reaction Rh(EtCp)(chd)* + O* → Rh(cyclo[C(CHCH3)CHCHCHCH])(chd)* + OH* on Rh(111), chd: 1,3-cyclohexadiene by harmonic transition-state theory on rev-vdW-DF2 (remark: this method missed its lab check on barriers; an adsorbate's ring lies on the surface, and has nearly left its metal) => common logarithm of the rate constant of the back reaction in s⁻¹ per site, at 300 °C and unit coverages -10.4